compound  symmetry  case  method  remark  result
Al<sub>9</sub>SrY<sub>2</sub>  #166  V<sub>Al</sub><sup>0</sup> (site 1 of 3), 48-atom simulation cell  DFT-r2SCAN  -  mean radial displacement of the defect's first coordination shell (positive outward) -0.098 Å; largest atomic shift in the host crystal 0.102 Å
NiPtRhW  #119  Ni<sub>W</sub><sup>0</sup>, 32-atom simulation cell  DFT-HSE06  -  average DOS within approximately ±0.4 eV of the Fermi level 0.493 states/eV per atom
AgCo<sub>2</sub>Cu(100)  #139  8.9 Å thick film  DFT-PBEsol  -  surface formation energy 1.83 J/m^2
CaNi2Ga  P63/mmc  -  DFT-r2SCAN  -  E<sub>form</sub> -0.38 eV atom⁻¹
Co<sub>2</sub>Fe<sub>2</sub>Mn  #69  -  MEAM (force field)  without LO-TO splitting  highest-frequency Γ mode without LO–TO splitting 282 cm⁻¹
ZrSi<sub>2</sub> (zirconium disilicide)  #15  Sn<sub>Zr</sub>, 1 of 10 replaced  DFT (LDA)  -  average DOS within approximately ±0.4 eV of the Fermi level 0.256 states/eV per atom
AsS<sub>5</sub>Sc<sub>6</sub>  #12  -  DFT-PBEsol  -  K<sub>0</sub> 106 GPa
Mo<sub>2</sub>S<sub>8</sub>TaV  #156  -  PBEsol+DMFT  -  long-time d-shell moment in the paramagnet (maximum over sites) 0.500 Bohr magnetons; instantaneous d-shell moment (maximum over sites) 1.820 Bohr magnetons